| Compound | Space group | Method | Remark | Result | experimental value |
|---|---|---|---|---|---|
| Na6Si3OS8 | P21/c | HSEsol | - | length of lattice vector a 6.766 Å; unit-cell edge length b 14.276 Å; c 17.387 Å; β 112.20 ° | - |
| BaCuB2O5 | C2 | PBEsol+U | of the electrons alone, at long wavelengths, on the crystal relaxed again in that, with a U of 7 eV on Cu | n 1.86; refractive index anisotropy (Δn) 0.313 | - |
| CrB-type yttrium monosilicide | #63 | DFT (PBEsol) | - | atomic volume 21.1 Å³ per atom | - |
| gahnite (zinc aluminate) | - | HSE06 hybrid DFT | - | static dielectric constant κ 8.6 | static permittivity = 8.5 (ceramic, at 12.3 GHz) |